DFT results

According to PBE, SrMnPb2 (No. 139) (lattice parameters set to SrMnSn2 values) has a net magnetic moment of 0.88 μB per atom.